Calculated properties

ωB97X-D3(BJ) predicts that the reactant complex of the gas-phase protolysis In(CH3)3 + HN(CH3)2 → In(N(CH3)2)(CH3)2 + CH4 (singlet) has a In-C distance (bond that the reaction breaks) of 2.17 Å, a In-C Mayer bond order (bond that the reaction breaks) of 1.03, a H-N distance (bond that the reaction breaks) of 1.01 Å, a H-N Mayer bond order (bond that the reaction breaks) of 0.96, a In-N distance (bond that the reaction forms) of 2.38 Å and a In-N Mayer bond order (bond that the reaction forms) of 0.24. r²SCAN gives an O atom (neighbours Ga at 1.83 Å (which has 4 O), Ga at 1.88 Å (4 O), Ga at 1.90 Å (4 O); 3.37 Å from the defect) at an O vacancy holding one H (charge -1; as H on metal; the missing O was bonded to 3 Ga; nearest metals Ga at 1.9 Å, Ga at 2.0 Å, Ga at 2.2 Å, Ga at 3.0 Å and Ga at 3.2 Å) in non-crystalline Ga₂O₃ (remark: such values missed their lab check; a learned potential made the glass; metals trap two of the electrons) a quadrupole coupling C_Q of ¹⁷O of 5.92 MHz and a field-gradient asymmetry η of 0.43. PBEsol on HSE06 geometries predicts that N on C's site with added H (charge 0; 2.1 Å into the 4H-SiC from the interface; nearest its centre are H at 1.0 Å, N at 1.0 Å and Si at 1.9 Å) in a stack of 4H-SiC(112̄0)/SiO₂ interface structure (remark: atoms' shifts narrowly missed their lab check; one small model of the interface) has an initial-state O 1s binding-energy shift caused by the defect (one atom 2.7 Å from the defect's centre) of 0.03 eV, an initial-state Si 2p binding-energy shift caused by the defect (mean over 2 atoms 2.9 Å from the defect's centre) of 0.03 eV, an initial-state C 1s binding-energy shift caused by the defect (one atom 3.0 Å from the defect's centre) of 0.03 eV, an initial-state Si 2p binding-energy shift caused by the defect (one atom 3.1 Å from the defect's centre) of 0.02 eV, an initial-state C 1s binding-energy shift caused by the defect (one atom 3.1 Å from the defect's centre) of 0.16 eV and an initial-state C 1s binding-energy shift caused by the defect (mean over 2 atoms 3.4 Å from the defect's centre) of -0.03 eV. harmonic transition-state theory on optB88-vdW//rev-vdW-DF2 gives the reaction RuF5* → RuF4* + F* on Ru(0001) precovered with 7.9 NH per nm² (1.02 nm² cell) (remark: the same calculation in rev-vdW-DF2 missed its lab check on clean surfaces' barriers; the layer rearranges into a higher form than its reference, and a lower one may exist; may be too fast, as any rise to the separated fragments isn't counted) a log10 of the forward rate constant in s⁻¹ (200 °C) of 7.9, a log10 of the forward rate constant in s⁻¹ (300 °C) of 9.0, a log10 of the forward rate constant in s⁻¹ (400 °C) of 9.7 and a log10 of the reaction probability per collision from the gas (300 °C, if the layer doesn't block it) of 0.0. rev-vdW-DF2 gives an ordered monolayer of the alcohol C4H10O (R-OH → RO* + ½ H2, R = butyl) on pristine (111) facet of Al (areal density 3.63 nm⁻², 1-molecule supercell) (remark: not checked against measurements; a thicker slab binds a little more weakly) a reaction energy per molecule (from the uncoated surface and the gas, negative if favourable) of -1.42 eV and a reaction energy per area (from the uncoated surface and the gas, negative if favourable) of -5.1 eV/nm². PBEsol on HSE06 geometries gives substitutional Fe on the La site (Fe_La) in hexagonal La₂O₃ (space group P3̄m1) (charge +3, spin 2, about C1 symmetry, nucleus: O with 1 Fe at 1.70 Å and 3 La at 2.65 to 2.94 Å, 1.7 Å from the atom with the most spin) (remark: this charge is never the stable one; a lower, rearranged state exists; not a gapped ground state in this method) an isotropic ¹⁷O hyperfine coupling a of -5.81 MHz, an axial ¹⁷O hyperfine coupling b (A∥ = a + 2b) of 6.99 MHz, a quadrupole coupling eQVzz/h of ¹⁷O of -5.01 MHz and a net spin on the atom (in its Voronoi cell) of 0.254 electrons. rev-vdW-DF2//r2SCAN+rVV10 predicts that the reaction Ga* + 3 F* + 3 Zn(C2H5)2(g) → Ga(C2H5)3(g) + 3 ZnF(C2H5)(g) at the added Ga atom (originally bonded to 6 F) on GaF3(01-12) with one added GaF3 unit (2.01 nm² cell) (remark: r2SCAN+rVV10 missed its lab check on which materials etch) has an overall reaction energy per atom removed of 1.34 eV. PBEsol on r2SCAN geometries gives P on Ru's site in amorphous Ru72B28 (mean over sites) (remark: not checked against measurements; a learned potential made the glass; some hops differ from the host atom's; sites were chosen for an easy hop of the host's atom) a binding energy to a neighbouring Ru vacancy (positive if they attract) of 0.36 eV. rev-vdW-DF2 gives an ordered monolayer of the phosphonic acid C18H39O3P (R-PO(OH)2 → RPO3H* + ½ H2, R = octadecyl) on bare Pd(111) (4.36 molecules per nm², 2 per cell) (remark: r2SCAN+rVV10's magnetism here may be an artefact; without spin, though the layer may be magnetic) a number of gauche bonds in the tails of 0 per cell, a mean number of bonds to the surface of 2 per molecule and a mean bond length from the molecule's O to the surface's Pd of 2.16 Å. r²SCAN gives an O atom (bonded to 3 Zn; 3.50 Å from the defect) at an O vacancy with one H 3.7 Å away (charge -1; as H on metal; the missing O was bonded to 4 Zn; the metals nearest to the vacant site are Zn at 1.3 Å, Zn at 1.7 Å, Zn at 1.7 Å, Zn at 2.8 Å and In at 3.3 Å) in amorphous In-Zn mixed oxide with a molar In-to-Zn ratio of 1:3 (remark: not checked against measurements; a learned potential made the glass; it may ionize in a larger cell; metals trap two of the electrons, and in HSE06 such forms are almost never as stable as charge +1; includes a lasting rearrangement of the glass; without the cell's charged background, about 0.2 eV higher per unit of positive charge; with the core hole its sign may differ) an initial-state O 1s binding-energy shift (relative to its element's mean in the defect-free film) of -0.40 eV and an initial-state O 1s binding-energy shift (relative to the same atom without the defect) of 0.09 eV. HSE06 predicts that Si on Ga's site with added H near the interface of pseudomorphic Al0.25Ga0.75N on GaN(0001) (3.6 Å into the GaN from interface 1, the Ga face, (0001), of GaN against Al0.25Ga0.75N) (remark: one site in one model; not checked against measurements) has a binding energy (positive if bound) relative to a free H atom (Fermi level at the CBM of GaN) of 1.11 eV. HSE06 on r2SCAN geometries gives a Ga atom (bonded to 4 O; 3.35 Å from the defect) at interstitial H (charge -1; as a hydroxyl; nearest metals Zn at 2.3 Å, Ga at 2.4 Å, Ga at 2.5 Å, Zn at 2.6 Å and Ga at 3.3 Å) in amorphous Ga-Zn mixed oxide with a molar Ga-to-Zn ratio of 2:1 (remark: such values missed their lab check; a learned potential made the glass; it may ionize in a larger cell; metals trap two of the electrons) a quadrupole coupling C_Q of ⁷¹Ga of -15.0 MHz. r²SCAN gives an extra Y atom in amorphous TaB2 (relaxed from the largest voids, mean over sites) (remark: this method missed its lab check; a learned potential made the glass; single hops understate the barrier to diffusion) a barrier of the easiest single hop of 3.64 eV and a solution energy at the easiest hop's saddle (against bulk Y) of 4.37 eV. r2SCAN ΔSCF predicts that the Sr–Sc complex (Sr_Hf–Sc_Hf) in HfZrO₄ (space group Pc) (polar orthorhombic phase, Hf and Zr in alternate (001) planes, charge -1, atom: O with 1 O at 1.49 Å, 1 Sc at 2.12 Å, 1 Zr at 2.16 Å and 1 Sr at 2.53 Å, 2.1 Å from the defect) (remark: such values missed their lab check; less sure, as charge may have moved towards the hole) has a core-level O 1s binding-energy shift (relative to the same site in the perfect crystal) of 2.80 eV, a core-level O 1s binding-energy shift (relative to the mean over O's sites in the perfect crystal) of 2.58 eV and a final-state (screening) part of the O 1s shift (relative to the same site in the perfect crystal) of 0.00 eV. BEEF-vdW on rev-vdW-DF2 geometries gives an ordered monolayer of C6H6O (R-OH → RO* + ½ H2, R = phenyl) on clean (100) facet of TiN (remark: not checked against measurements; a small difference, which magnifies errors) a reaction energy per added molecule (on going from 3.74 to 4.48 per nm², negative if favourable) of -1.4 eV. PBEsol on HSE06 geometries predicts that substitutional Pd on the Si site (Pd_Si) in beta-Si₃N₄ (charge -1, spin 3/2, about Cs symmetry, nucleus: Si with 4 N at 1.68 to 1.74 Å, 3.09 Å from the atom with the most spin) (remark: the ground state is unsure) has a net spin on the atom (in its Voronoi cell) of 0.019 electrons. r2SCAN-D4/SMD//B3LYP-D4 gives breaking of the silicon-oxygen (Si-O) bond of Si(C₆H₅)(OH)₂-OSiH₃, a cluster model of a low-k film or a silane monolayer, by the F⁻ anion in water (with 3 extra explicit water molecules and 1 M etchant, via an associative route) (remark: this method missed its lab check; the change with temperature is unreliable) a log10 of the Eyring rate per bond in s⁻¹ (80 °C, 1 mol/L of etchant) of 3.5. LC-ωPBE-D3(BJ)/SMD//B3LYP-D4 predicts that water attack on cluster-modeled SiO₂ (SiF₃-OSi(OH)₃) with Si-O bond rupture in aqueous solution (model with 2 extra explicit waters, reacting associatively in pure water) (remark: this method missed its lab check) has a Gibbs energy of the third intermediate relative to the separated reactants (adduct, 25 °C) of 25.3 kJ/mol, a Gibbs energy of the fourth transition state relative to the separated reactants (Si-O breaks, 25 °C) of 38.3 kJ/mol and a Gibbs energy of the product complex relative to the separated reactants (25 °C) of 20.9 kJ/mol. CCSD(T) with measured sublimation enthalpies and rev-vdW-DF2's formation energy of the solid predicts that the reaction 4 AlH3(N(CH3)3)(g) + NiCp(NO)(g) → NiAl3(s) + AlCp(g) + 4 N(CH3)3(g) + 7/2 H2(g) + NH3(g) + H2O(g) has a reaction enthalpy at 298 K of -3.59 eV. r2SCAN+rVV10 gives a neutral Ga atom on Si's site in bare Si(001)-(2×1) surface, biaxial strain +1.5% (slab model with a 2.44 nm² lateral cell) (remark: this method missed its lab check; a bare dimer is flat rather than buckled in some state; may include the trapping of the dopant's carrier; on this stretched face a flat dimer may be lower) a segregation energy from the ninth atomic layer to the sixth atomic layer (negative if favourable) of -0.12 eV. ωB97M-V//ωB97X-D3(BJ) gives the gas-phase ion-pair formation e⁻ + NbF5(NCMe) → NbF5⁻ + MeCN⁺ + e⁻ (NCMe: acetonitrile) (remark: not checked against measurements) a thermochemical threshold energy at 0 K of 10.77 eV. HSE06 at r2SCAN's lattice predicts that the P–Mg complex (P_Si–Mg_Si) in 4H-SiC (4H polytype, -1 charge state, C1 symmetry) has a bond length P-C (the shortest at the defect) of 1.736 Å. harmonic transition-state theory on r2SCAN+rVV10//rev-vdW-DF2 predicts that dissociation of adsorbed MoCl into adsorbed Mo and Cl on Si-terminated Mo₃Si(110) precovered with 5.9 Si per nm² (slab area 1.35 × 10⁻¹⁴ cm² per cell) (remark: the same calculation in rev-vdW-DF2 missed its lab check on clean surfaces' barriers; the surface itself rearranges; the products may have a lower form, or attract) has a log10 of the backward rate constant in s⁻¹ (300 °C, per site at unit coverages) of 13.1. r2SCAN+rVV10 gives the reaction SH* → S* + H* (decomposition of an adsorbed fragment; the group's H moves to a surface As atom that is three or more bonds from its site, and its S atom bonds to a surface Al atom that is two bonds from its site) at two bonded surface atoms (Al-SH and As-H) on AlAs(110) slab, otherwise clean (simulation box cross-sectional area: 1.36 nm2) (remark: its k-points omit Γ, so the gap may be too wide; the saddle covers only part of the step) a theoretical gap of the thin slab with its surface states (at the transition state) of 1.89 eV. harmonic transition-state theory on r2SCAN+rVV10//rev-vdW-DF2 predicts that SiH₂I₂* dissociating to SiHI₂* + H* on Co/Si-terminated CoSi(100) at 3.2 Me-amd/nm² (1.56 nm² cell, Me-amd: N,N'-dimethylacetamidinate) (remark: the same calculation in rev-vdW-DF2 missed its lab check on clean surfaces' barriers; the layer rearranges into a lower form than its reference; the layer has a lower arrangement that the search missed; the barrier may be too low, as DFT didn't follow the whole path; the slab's lower magnetic state isn't used) has a log10 of the backward rate constant in s⁻¹ (300 °C, per site at unit coverages) of 0.6. r²SCAN predicts that a Zn atom (bonded to 4 O; 2.44 Å from the defect) at interstitial H (charge +1; as a hydroxyl; nearest metals Ga at 2.3 Å, Zn at 2.4 Å, Zn at 2.4 Å, Ga at 2.7 Å and Zn at 2.7 Å) in amorphous InGaZnO_x (In/Ga/Zn molar ratio 1/3/2) (remark: such values missed their lab check; a learned potential made the glass) has a quadrupole coupling C_Q of ⁶⁷Zn of -24.8 MHz and a field-gradient asymmetry η of 0.61. DD-PBE0 on HSE06 geometries predicts that substitutional Pd on the Hf site (Pd_Hf) in monoclinic HfO₂ (space group P2₁/c) (charge +1, spin 1/2, about C1 symmetry, nucleus: O with 1 Pd at 1.97 Å and 3 Hf at 2.16 to 2.30 Å, 3.97 Å from the atom with the most spin) has an isotropic ¹⁷O hyperfine coupling a of 3.97 MHz, an axial ¹⁷O hyperfine coupling b (A∥ = a + 2b) of 2.82 MHz, a quadrupole coupling eQVzz/h of ¹⁷O of -7.33 MHz and a net spin on the atom (in its Voronoi cell) of -0.009 electrons. LAK on r2SCAN geometries gives an O atom (bonded to 3 Ga at 1.86 to 1.88 Å) (the lower in coupling of 2 such) in amorphous In-Ga-Zn oxide (In:Ga:Zn = 1:4:1) (defect-free, quenched sample 4) (remark: such values missed their lab check; a learned potential made the glass) a quadrupole coupling C_Q of ¹⁷O of 4.51 MHz. r2SCAN-D4/SMD//B3LYP-D4 with no outer waters gives the aqueous half-reaction [WOF(OH)3]⁻ + H2O + H⁺ + e⁻ ⇌ [WF(OH)4(H2O)]⁻ (remark: the same calculation in ωB97M-V/SMD missed its lab check; the method's mean absolute error on like measurements is 0.26 V) a standard reduction potential vs SHE of -1.48 V. r2SCAN on r2SCAN+rVV10 geometries gives 2H-MoSe₂:Hf (P63/mmc, [Hf] = 6.7×10²⁰ cm⁻³, 4.17% of Mo sites) (layered bulk, neutral dopants in a periodic supercell, undoped r2SCAN+rVV10 lattice parameters, without SOC) (remark: not checked against measurements; one dopant per cell can't show mixed charge states) a number of free holes per dopant of 2. binary-encounter-Bethe (BEB) theory on Hartree-Fock orbitals with an ωB97M-V threshold gives gaseous AsCl2(NEtMe) (name: dichloro(ethylmethylamino)arsine) (remark: this method missed its lab check) a peak total electron-impact ionization cross section of 19.5 Å². HSE06 on r2SCAN geometries gives CdTe (space group F-43m) doped with 4.5×10²⁰ cm⁻³ Na occupying 3.12% of the Cd sublattice (regular array of uncharged dopant atoms, r2SCAN+rVV10-optimized cell of the undoped host, spin-orbit effects omitted) (remark: not checked against measurements) a Fermi level below the valence band edge (undoped host with as many holes in jellium) of 0.133 eV.